DFT results

intermetallic Ni<sub>3</sub>Al [Pm-3m, No. 221], helium trapped by the nickel vacancy; RPBE on rescaled r²SCAN geometries (remark: not checked against measurements; run without spin, though r2SCAN would give the crystal moments); log10 of the vacancies per host atom needed to trap half of the He (100 °C) -31.0; log10 of the vacancies per host atom needed to trap half of the He (400 °C) -17.2; log10 of the vacancies per host atom needed to trap half of the He (800 °C) -10.7
bare w-ZnO(10-10), Cl atom (bonded to Mo) of intact adsorbed MoO2Cl2, coverage 0.75 per nm²; PBEsol ΔSCF on r²SCAN+rVV10 geometries (remark: its lab check passed, but had no case like this; partly dissociated, with a bond stretched by over 18%; at best metastable, as a reacted form is lower; less sure, as electrons probably drifted into a level that the hole pulls down); core-level Cl 2p3/2 binding energy (from the vacuum level of the adsorbate-free surface, calibrated to one measured line) 204.22 eV